Calculated properties

| Compound | Symmetry | System | Theory | Magnetic moment [μB per atom] |
|---|---|---|---|---|
| InGaCuO4 | R3m, No. 160 | -0.75% [11-20] uniaxial strain | r²SCAN+D4 | 0.14 |